Simulation summary

rev-vdW-DF2 run on reaction Ti(CH3CH(CH3)O)4(NH2)* + H* → Ti(CH3CH(CH3)O)3(NH2)* + CH3CH(CH3)OH* on N/Ti-terminated TiN(100) (remark: the saddle is only one stage's, and another may be higher; the barrier may be too low, as DFT didn't follow the whole path; DFT didn't follow the whole path) finished: stretched Ti-O bond length in the TS geometry (bond breaking) = 2.94 Å, O-H bond length in the transition state (forming bond) = 0.99 Å, TS imaginary mode frequency with a frozen slab (absolute value) = 158 cm^-1, Q_ads^TS (Bader, net) = -0.51 e, ZPE(TS) − ZPE(reactant state) = 0.12 eV